Simulation summary

## La2O3(110) [Ia-3] with a HfN(100) [Fm-3m] overlayer
r2SCAN+rVV10 results
remark: this method failed a lab check: work of separation
work of separation W_sep: 1.37 J m-2

## K3OI(100) [Pm-3m] with a PtSb(10-10) [P6_3/mmc] overlayer
r2SCAN+rVV10 results
remark: this method failed a lab check: work of separation
work of separation W_sep: 0.94 J m-2